First-principles data

| formula | symmetry | system | functional | remark | harmonic average of the effective mass of holes over crystal directions [m0] |
|---|---|---|---|---|---|
| ordered Ga₀.₅Al₀.₅As₀.₅P₀.₅ | Pm | -4.5% uniaxial strain along [010], other dimensions held | optB88-vdW | - | 0.239 |
| ordered CuIn₀.₇₅Al₀.₂₅O₂ | P2/m | - | PBEsol | doubtful | 2.827 |
| Li₂BiSbO₆ | R3 | +1.6% biaxial strain in the (0001) plane, other dimensions held | PBEsol | doubtful | 3.697 |
| Cd2V2O7 | Fd-3m | - | PBEsol | doubtful | 0.890 |
| ordered GeS₀.₂₅Se₀.₅Te₀.₂₅ | Pm | +4.5% uniaxial strain along [010] | LDA | - | 0.335 |
| GeSi3O8 | Cmmm | +1.6% biaxial strain in the (001) plane, other dimensions held | rev-vdW-DF2 | - | 1.382 |
| CsNaNiF₆ | F4̄3m | - | mBJ | doubtful | 5.001 |
| InSe | - | isolated sheet, +1.2% biaxial strain in its plane | PBE | doubtful | 3.211 |
| monoclinic K₂SnBr₆ | - | -1% biaxial strain in the (001) plane | r2SCAN+rVV10 | doubtful | 3.522 |
| ordered In₀.₂₅Ga₀.₅Al₀.₂₅As | Cm | -0.75% uniaxial strain along [001] | TASK | - | 0.198 |
| LaLuSc₂O₆ | P3̄m1 | - | LDA | - | 1.876 |
| CsAg₂Cl₃ | Cmcm | - | rev-vdW-DF2 | doubtful | 1.746 |